{"formula": "Hf-substituted perovskite SrTiO₃ (1 Hf on Ti sites per 4 formula units)", "case": "P4 film in (001) orientation, strained -2% along both in-plane directions, a ≤ b in the pseudocubic basis", "xc": "LDA", "remark": "not checked against measurements; for one orientation of the dopants; the cell is polar, so this may be a frozen ferroelectric's response; omits the quantum motion that keeps real SrTiO3 non-polar; includes local shifts around the defects", "P_ion (formal charges) [μC/cm²]": 10.1}
{"formula": "SrTiO₃ crystallized in a perovskite lattice", "case": "(111) film at +3% biaxial strain, space group Cc, pseudocubic axes a ≤ b ≤ c", "xc": "LDA", "remark": "not checked against measurements; the cell is polar, so this may be a frozen ferroelectric's response; omits the quantum motion that keeps real SrTiO3 non-polar", "P_ion (formal charges) [μC/cm²]": 20.5}
{"formula": "perovskite SrTiO₃:Mg,Nb (1 Mg_Ti + 2 Nb_Ti per 8 f.u.)", "case": "stress-free P1 cell, most stable ordering found, pseudocubic frame with a ≤ b ≤ c", "xc": "PBEsol", "remark": "not checked against measurements; the cell is polar, so this may be a frozen ferroelectric's response; its symmetry isn't settled; omits the quantum motion that keeps real SrTiO3 non-polar; includes local shifts around the defects", "P_ion (formal charges) [μC/cm²]": 7.5}
{"formula": "CaTiO₃ crystallized in a perovskite lattice", "case": "(001) film clamped to the lattice of SrMoO3, space group Pmn21, pseudocubic axes a ≤ b", "xc": "PBEsol", "remark": "not checked against measurements; the cell is polar, so this may be a frozen ferroelectric's response", "P_ion (formal charges) [μC/cm²]": 31.2}
{"formula": "CaTiO₃ crystallized in a perovskite lattice", "case": "(001) film at +3% biaxial strain, space group Pmn21, pseudocubic axes a ≤ b", "xc": "PBEsol", "remark": "not checked against measurements; the cell is polar, so this may be a frozen ferroelectric's response", "P_ion (formal charges) [μC/cm²]": 26.3}
{"formula": "rutile cell of 8 TiO₂ formula units with substitution of 2 Al for Ti and 2 Cl for O", "case": "lowest in energy of the arrangements tried, relaxed to σ_ij = 0, Cm space group, indexed on the ideal rutile cell with a ≤ b", "xc": "PBEsol", "remark": "not checked against measurements; the cell is polar, so this may be a frozen ferroelectric's response; undoped rutile TiO2 comes out much too soft; includes local shifts around the defects", "P_ion (formal charges) [μC/cm²]": 23.4}
{"formula": "a (110) superlattice of perovskite SrTiO3 and SrZrO3", "case": "1 and 1 cation planes in turn, stress-free, space group P21, pseudocubic axes a ≤ b", "xc": "r²SCAN+rVV10", "remark": "not checked against measurements; the cell is polar, so this may be a frozen ferroelectric's response; omits the quantum motion that keeps real SrTiO3 non-polar", "P_ion (formal charges) [μC/cm²]": 15.7}
{"formula": "Mg-substituted perovskite CaTiO₃ (1 Mg on Ca sites per 8 formula units)", "case": "stress-free, space group Pm, pseudocubic axes a ≤ b ≤ c", "xc": "PBEsol", "remark": "not checked against measurements; the cell is polar, so this may be a frozen ferroelectric's response; includes local shifts around the defects", "P_ion (formal charges) [μC/cm²]": 13.5}
{"formula": "Ruddlesden-Popper Sr5Ti4O13", "case": "(001) film at 0% biaxial strain, space group Ccce, the ideal Ruddlesden-Popper cell's axes a ≤ b", "xc": "r²SCAN+rVV10", "remark": "not checked against measurements; functionals disagree on whether it's polar", "P_ion (formal charges) [μC/cm²]": 0.0}
{"formula": "anatase TiO2 with 1 Sr for Ti and 2 Ta for Ti in 8 formula units", "case": "lowest arrangement found, stress-free, space group P1, the ideal anatase cell's axes a ≤ b", "xc": "r²SCAN+rVV10", "remark": "not checked against measurements; the cell is polar, so this may be a frozen ferroelectric's response; includes local shifts around the defects", "P_ion (formal charges) [μC/cm²]": 10.4}
{"formula": "perovskite SrTiO₃:Y,Nb (1 Y_Ti + 1 Nb_Ti per 4 f.u.)", "case": "stress-free P1 cell, most stable ordering found, pseudocubic frame with a ≤ b ≤ c", "xc": "r²SCAN+rVV10", "remark": "not checked against measurements; the cell is polar, so this may be a frozen ferroelectric's response; omits the quantum motion that keeps real SrTiO3 non-polar; includes local shifts around the defects", "P_ion (formal charges) [μC/cm²]": 20.2}
{"formula": "Ruddlesden-Popper Sr3Ti2O7 with 2 Ca for Sr in 2 formula units", "case": "lowest arrangement found, stress-free, space group Cc, the ideal Ruddlesden-Popper cell's axes a ≤ b", "xc": "PBEsol", "remark": "not checked against measurements; the cell is polar, so this may be a frozen ferroelectric's response; includes local shifts around the defects", "P_ion (formal charges) [μC/cm²]": 10.5}